DFT results

| Compound | Space group | Method | Formation energy per atom [eV per atom] | measured |
|---|---|---|---|---|
| InMoO₃ | R3c | HSEsol | -1.6 | - |
| W₂Au₃P₅ | Pmn2₁ | r2SCAN+rVV10 | -0.2 | - |
| BaMnFe₃ScO₈ | P3 | r2SCAN+U | -2.4 | - |
| β-B2O3 | Cmc21 | r2SCANh | -2.6 | B2O3 (hexagonal, P3121): formation enthalpy -1272.8 kJ/mol, or -2.6383 eV/atom (298 K) |
| BaSnNbN₃ | Cc | DFT-r2SCAN | -0.8 | - |
| Ti₂Se₅ | P-1 | r2SCAN+rVV10 | -1.1 | - |
| Sr₃Tm₂Si₅ | P2₁/m | DFT-r2SCAN | -0.6 | - |
| Sc₂MgGeP₄ | Pm | r2SCAN+rVV10 | -1.0 | - |